LiCd2InTe2Se2 (space group Fmm2) | LAK (remark: doubtful: it includes the strain energy of another functional's geometry) | energy of mixing ΔE<sub>mix</sub> (reference states: LiCd<sub>2</sub>InTe<sub>4</sub> and LiCd<sub>2</sub>InSe<sub>4</sub>, both in space group I-42m) 14.67 meV per atom